Si(100)(2×1)-F, one F atop each dimer atom, etch step F2(g) → F (on a further Si and a further Si) + F (on a further Si), with the surface's Si-Si parted (the first reaction of F2 near the Ge-Si back bond of (*Si)GeF3; once the site has reacted with 2 F2; Ge in place of the reacting Si atom), lateral cell area of 1.18 nm² / HSE06-D3(BJ)//r²SCAN+rVV10 (remark: not checked against measurements) / E_ads of the reactant prior to reaction (more negative = stronger binding): -0.05 eV / reaction energy ΔE_r from the isolated reactants to the product: -5.37 eV
hydroxylated (101) surface of α-cristobalite SiO2, 4.9 OH nm⁻², all single silanols, reaction Hf-O-H* + GaMe3 → Hf-O-GaMe2* + CH4 (next cycle's ligand exchange; following O-H* + HfCl4 → O-HfCl3* + HCl and then O-HfCl3* + H2O → O-HfCl2(OH)* + HCl and then O-HfCl2(OH)* + H2O → O-HfCl(OH)2* + HCl and then O-HfCl(OH)2* + H2O → O-Hf(OH)3* + HCl; the grafted Hf is bonded to one O and one OH of the surface), 1.63 nm² slab cell / rev-vdW-DF2//r²SCAN+rVV10 (remark: not checked against measurements) / adsorption energy before reaction, E(adsorbed) − E(separated): -0.69 eV / E_rxn (separated products vs. separated reactants): -1.35 eV / energy change from the separated reactants to the separated products, at the energetically preferred site found: -1.46 eV / E_rxn with the gaseous product still adsorbed, relative to the separated reactants: -1.43 eV / desorption energy E_des (gaseous product): 0.09 eV